Calculated properties

isolated ZnO(0001) slab of 6 cation planes built from the P6_3mc wurtzite phase, 2×2 in-plane supercell, A = 36 Å², 3 OH⁻ added to the positive termination and an equal number of H⁺ to the negative one by PBEsol on r2SCAN+rVV10 geometries (remark: not checked against measurements; unsure, as the film's gap is nearly or fully closed in r2SCAN+rVV10; includes the effect of the field from its faces' net charge) -> excess energy per surface area (mean of both faces, relative to the crystal and free H2O at 0 K) 0.749 J/m², energy relative to the bulk wurtzite (P63mc) phase and free H2O at 0 K 140.9 meV per cation